DFT results

1. Y2LuInO [P4/mmm]: DFT (r2SCAN) resistivity times mean free path, ρλ (along c) 15.90 10⁻¹⁶ Ω m²
2. Zr2CoSi2 [C2/m]: hybrid DFT (HSE06) (remark: without LO-TO splitting) highest zone-center phonon 424 cm⁻¹
3. Y₂Rh₂PbSi [Imma, No. 74]: PET-OMat-S (machine-learned potential) transverse speed of sound in a polycrystal 2.336 km/s, elastic Debye temperature 279.0 K
4. CrCo₈ [I4/mmm, No. 139]: PET-OMat-S (machine-learned potential) (remark: without LO-TO splitting) highest zone-center phonon 239 cm⁻¹
5. InGa₂AlAs₄ [Pmm2, No. 25], +0.8% biaxial strain in the (001) plane: hybrid DFT (HSE06) calculated smallest direct gap 1.220 eV, energy relative to the unstrained cell 1.053 meV/atom, mean in-plane stress, positive in tension 0.861 GPa
6. Lu₃FeSb [P4/mmm, No. 123], on the lattice of La3FeSb: DFT-PBEsol (remark: doubtful) lowest optical phonon at the zone centre (negative if imaginary) 23.46 cm⁻¹
7. CaScPO [Pmma, No. 51]: hybrid DFT (HSE06) calculated band gap 0.71 eV
8. Y₄O₄I₃Br [Cm, No. 8]: MACE-MPA-0+D3(BJ) (machine-learned potential) bulk modulus 24 GPa
9. Cd₅MgS₄Se₂ [P-3m1, No. 164]: DFT-PBEsol elastic constant C44 39.25 GPa, Poisson's ratio (Hill average) 0.298, longitudinal speed of sound in a polycrystal 4.607 km/s, transverse speed of sound in a polycrystal 2.471 km/s, elastic Debye temperature 301.8 K
10. MgTi2Pt2 [Immm], on the lattice of MgSc2Pt2: hybrid DFT (HSE06) calculated band gap 0.00 eV
11. Ga4P3As [Pmm2]: hybrid DFT (HSE06) formation energy -0.50 eV per atom
12. ordered Ga₀.₈₇₅Al₀.₁₂₅ [Fm-3m, No. 225]: DFT (r2SCAN) formation energy 0.14 eV per atom
13. RuNbCN [Amm2, No. 38]: r2SCAN+SOC formation energy -0.20 eV per atom
14. SrNiSi [P4/nmm, No. 129]: MS-B86bl volume 23.9 Å³ per atom
15. VMoN [P4/nmm, No. 129]: PET-OMAD-S (machine-learned potential) volume 10.8 Å³ per atom
16. In5Ga2P5As2 [R3m]: DFT (LDA) (remark: doubtful: it includes the strain energy of another functional's geometry) formation energy -0.24 eV per atom
17. AgSnGaF₆ [P312, No. 149], -1% biaxial strain in the (11-20) plane: DFT (r2SCAN) (remark: without LO-TO splitting) highest zone-center phonon 514 cm⁻¹
18. PdAuZn [I4mm, No. 107], +2.25% biaxial strain in the (001) plane, other dimensions held: MS-PBEl density of states within about 0.2 eV of the Fermi level 0.301 states/eV per atom, mean Fermi velocity 8.763 10⁵ m/s, energy relative to the unstrained cell 13.73 meV/atom, mean in-plane stress, positive in tension 6.355 GPa
19. TaV3Sn4 [Amm2]: DFT (r2SCAN) density 8.405 g/cm³, mean distance to the nearest neighbour 2.727 Å, lattice constant a 4.617 Å, lattice constant b 4.621 Å, lattice constant c 14.98 Å, mean distance from V to its 13 nearest neighbours 2.915 Å
20. AgGaP2Se4S2 [C2]: PET-OMat-S+D3(BJ) (machine-learned potential) shear modulus (Hill average) 12.26 GPa, Young's modulus (Hill average) 32.03 GPa, highest zone-centre vibration of the computed cell 521.9 cm⁻¹, energy of mixing from AgGaP2S6 and AgGaP2Se6 in the C2 structure 2.167 meV/atom, Poisson's ratio (Hill average) 0.306
21. Mg4CuAg3Al4 [P2/m]: DFT-PBEsol longitudinal speed of sound in a polycrystal 5.485 km/s, transverse speed of sound in a polycrystal 3.072 km/s, elastic Debye temperature 393.8 K
22. zinc-blende MgTe, +1.6% biaxial strain in the (001) plane: DFT-PBEsol lowest optical phonon at the zone centre (negative if imaginary) 231.1 cm⁻¹, mean electronic relative permittivity 5.592, mean lattice thermal conductivity at 300 K 11.58 W/(m K), lattice thermal conductivity across the c axis at 300 K 11.53 W/(m K), lattice thermal conductivity along the c axis at 300 K 11.70 W/(m K), mean lattice thermal conductivity at 300 K with a single isotope of each element 11.96 W/(m K)
23. KSeO₂F [P2₁/m, No. 11], +1.6% uniaxial strain along [100]: GW (G0W0@r2SCAN) calculated smallest direct gap 7.164 eV
24. CsKPb₂O₃ [C2, No. 5]: r2SCAN+rVV10 formation energy -1.43 eV per atom
25. CaMnF₆ [R-3, No. 148], +0.5% biaxial strain in the (0001) plane: HISS lowest optical phonon at the zone centre (negative if imaginary) 47.63 cm⁻¹
26. ordered Cd₀.₂₅Mg₀.₇₅Te [Pmm2, No. 25]: DFT-PBEsol bulk modulus 37 GPa
27. RbKBaSrI₆ [R3, No. 146]: DFT (r2SCAN) density 3.555 g/cm³, mean distance to the nearest neighbour 3.369 Å, lattice constant a 8.877 Å, lattice constant c 22.82 Å, mean distance from K to its 6 nearest neighbours 3.592 Å, mean distance from Rb to its 6 nearest neighbours 3.705 Å
28. YAuSSe [Cmm2]: DFT-PBEsol (remark: without LO-TO splitting) highest zone-center phonon 297 cm⁻¹
29. HfRuSn [F-43m, No. 216]: DFT-PBEsol bulk modulus 145 GPa
30. InAl₃P₂SbAs [Cm, No. 8]: PBE0 longitudinal speed of sound in a polycrystal 5.688 km/s, transverse speed of sound in a polycrystal 3.205 km/s, elastic Debye temperature 366.5 K
31. Mg₃GeN [Pm-3m, No. 221]: hybrid DFT (HSE06) formation energy -0.42 eV per atom
32. RbKAgTiOF₅ [Imm2, No. 44]: DFT (r2SCAN) formation energy -2.93 eV per atom